* alpha-quartz silicon dioxide (P3_221), Na-Ge pair (Na_i–Ge_Si), total spin moment of 1 μB in the 0 charge state and 0 μB in the -1 charge state, with a metastable structure in the 0 charge state: hybrid DFT (HSE06) (remark: it has rearranged away from the named sites; one charge is never the lowest (negative U); such values missed their lab check) emission FWHM at 0 K for electron capture in charge state 0 0.66 eV, photoluminescence linewidth at 0 K for recombination of a valence-band hole with the defect in charge state -1 0.62 eV
* HfO2(-111) (monoclinic, hydroxylated, terminal OH 2.3/nm², bridging OH 2.3/nm²), those unreacted O-H bonds that were held in place (3 per cell) around the step O-H* + Si2Cl6 → O-Si(SiCl3)Cl2* + HCl (SiCl3 = trichlorosilyl), 1.3 nm² supercell: finite-field PBEsol (remark: not checked against measurements; each bond is taken as a local mode) total integrated IR intensity of their stretching bands before the step (out-of-plane polarization) 62 km/mol